Simulation summary

Within DFT-LDA, Co₅Al [P4/mmm] is found to have a formation enthalpy of -0.1 eV/atom.